{"compound": "hydroxylated rutile SnO2(110), with 4.7 terminal OH and 4.7 bridging OH per nm², after replacing 7.0 OH per nm² by F", "system": "1.29 nm² cell", "method": "r2SCAN+rVV10", "remark": "from a provisional projection; sensitive to the slab's thickness", "mean F-Sn ICOHP for added F bonded to 1 Sn [eV]": -5.77, "mean F-Sn bond order (ICOBI) for added F bonded to 1 Sn": 0.56}